DFT results

- MgO (Fm3̄m, cubic), point defect V_O, charge +1, spin 1/2, about Oh symmetry: PBEsol on HSE06 geometries net unpaired spin on all magnesium atoms combined 0.74 electrons, net unpaired spin on all oxygen atoms combined 0.26 electrons